Computed values

Formula, Symmetry, System, Theory, S at carrier concentration 1e+18 cm⁻³ and T = 600 K [uV/K], S at carrier concentration 1e+19 cm⁻³ and T = 600 K [uV/K], S at carrier concentration 1e+20 cm⁻³ and T = 600 K [uV/K]
LaAgOS, "P4/nmm, no. 129", free carriers (electrons), r2SCAN+SOC, -465, -272, -109